First-principles data

| formula | case | theory | result |
|---|---|---|---|
| entrance-channel complex of the gas-phase RhCl3 + SiH2Cl2 → Rh(SiHCl2)Cl2 + HCl silylation | calculated as a singlet | ωB97X-D3(BJ) | Rh-Cl distance (bond that the reaction breaks) 2.22 Å; Rh-Cl Mayer bond order (bond that the reaction breaks) 1.01; H-Si distance (bond that the reaction breaks) 1.59 Å; H-Si Mayer bond order (bond that the reaction breaks) 0.59; Rh-Si distance (bond that the reaction forms) 2.43 Å; Rh-Si Mayer bond order (bond that the reaction forms) 0.47 |
| reactant-complex minimum on the gas-phase potential energy surface for the protolysis RhCl(PF3)2 + (CH3)3CNH2 → Rh((CH3)3CNH)(PF3)2 + HCl | calculated as a singlet | ωB97X-D3(BJ) | Rh-Cl distance (bond that the reaction breaks) 2.34 Å; Rh-Cl Mayer bond order (bond that the reaction breaks) 0.72; H-N distance (bond that the reaction breaks) 1.02 Å; H-N Mayer bond order (bond that the reaction breaks) 0.93; Rh-N distance (bond that the reaction forms) 2.15 Å; Rh-N Mayer bond order (bond that the reaction forms) 0.43 |
| the transition state of the gas-phase protolysis RhCl3 + HBr → RhBrCl2 + HCl | singlet path | ωB97X-D3(BJ) | Rh-Cl distance (breaking bond) 2.24 Å; Rh-Cl Mayer bond order (breaking bond) 0.78; H-Br distance (breaking bond) 1.99 Å; H-Br Mayer bond order (breaking bond) 0.24; Rh-Br distance (forming bond) 2.46 Å; Rh-Br Mayer bond order (forming bond) 0.76 |